First-principles data

crystal	symmetry	system	method	remark	average DOS within approximately ±0.4 eV of the Fermi level [states/eV per atom]
trititanium aluminide	Pmmn	-	r²SCAN	-	0.927
L12 TiZn3	Pm-3m	-	LDA	-	0.741
YGaSiGe	P4/mmm	1 + 1 superlattice	r²SCAN	-	0.372
Rh3Co	Pm-3m	-	PBEsol	doubtful	1.482
AgLaPdPtAl2	P2/m	1 + 1 superlattice	r2SCAN+SOC	-	0.477
TiRh4Zn2Al	P4/mmm	-	LAK	-	0.219
WPtPd	Imm2	-	r²SCAN	-	0.512
Ni4BC	P-6m2	1 + 1 superlattice	LDA	-	0.522
CaCu2Sn2	C2/m	-	r2SCAN+D3(BJ)	-	0.338
VCoSiGe	P2_1/m	2 + 2 superlattice	PBEsol	-	0.773
Ti3Ta	Pmmn	-	TASK	-	1.103
AlB2-type MgB2	P6/mmm	-	N12-SX	-	0.185